near-interface oxygen vacancy in the Al₂O₃/As-terminated GaAs(001) stack, interface 1 (upper GaAs(001), As-terminated, against Al₂O₃) + 5.9 Å into a-Al₂O₃, site with 3 bonded Al / HSE06 (remark: one site in one model; one charge is only metastable; includes a wider rearrangement of the stack; not converged with the cell's size; a lower structure may be missing; this method missed its lab check; includes rebonding) / mass-weighted displacement ΔQ between charge states +2 and 0 21.8 amu^½ Å
rock salt magnesia, Nb replacing Mg, net spin moment: 2 μB for charge +1, 3 μB for charge 0 / HSE06 / mass-weighted displacement ΔQ between charge states +1 and 0 1.08 amu^½ Å / ΔR_max between charge states +1 and 0 0.10 Å
4H-silicon carbide [P6₃mc, #186], F replacing C paired with a vacant C site, on two quasi-cubic C lattice sites, total spin moment 0 μB in the +1 charge state and 1 μB in the 0 charge state, a metastable rather than ground state in the +1 charge state / HISS / mass-weighted displacement ΔQ between charge states +1 and 0 3.51 amu^½ Å / ΔR_max between charge states +1 and 0 0.70 Å
diamond cubic silicon [Fd3̄m, #227], Zn at a substitutional site paired with Zn at a substitutional site, net spin moment: 2 μB for charge 0, 1 μB for charge -1 / HSE06 (remark: the spin is unsure) / mass-weighted displacement ΔQ between charge states 0 and -1 0.99 amu^½ Å / ΔR_max between charge states 0 and -1 0.06 Å